Calculated properties

With PBEsol (partly with r²SCAN force constants) + T-matrix and Boltzmann transport, we obtain for a Mg substitutional on C in 4H-SiC (4H polytype, quasi-cubic (k) C site, charge +4, Mg relaxed off the site, like an interstitial beside a vacancy, no free-carrier scattering, 1e20 defects/cm³, averaged over directions) (remark: the same calculation in r2SCAN missed its lab check on dopants that give free carriers; the defect's scattering is probably a little low; from a small supercell, whose images affect the defect strongly; rough, as an atom is too loosely held to be harmonic) a thermal conductivity (lattice part, 200 K) of 195 W/m·K, a thermal conductivity (lattice part, 400 K) of 105 W/m·K and a thermal conductivity (lattice part, 600 K) of 77.4 W/m·K.